Computed values

compound  system  functional  remark  shortest bond from adsorbate C to surface S [Å]  largest change in C-H bond length on adsorption [Å]
adsorbed CH3 on an unsupported MoS2 monolayer  0.72 intact molecules per nm²  r²SCAN+rVV10  the gap nearly closes, so it's sensitive to the cell and method  1.79  0.011